gaseous MgCp(SiH3)⁺, doublet, cation of: (cyclopentadienyl)(silyl)magnesium
functional: ωB97X-D3(BJ)
stockholder (Hirshfeld) charge on Mg: 0.65 e
q_Hirshfeld(Cp): -0.02 e
net charge on the silyl ligand from Hirshfeld analysis: 0.37 e
Hirshfeld spin population on the Mg atom: 0.27
Hirshfeld ρ_spin(Cp): 0.03
net spin on the silyl (SiH₃) ligand in the Hirshfeld scheme: 0.71

gaseous MgCl(NEtMe), name: chloro(ethylmethylamido)magnesium
functional: ωB97X-D3(BJ)
stockholder (Hirshfeld) charge on Mg: 0.63 e
stockholder (Hirshfeld) charge on Cl: -0.38 e
stockholder (Hirshfeld) charge on the ethyl(methyl)amido ligand: -0.25 e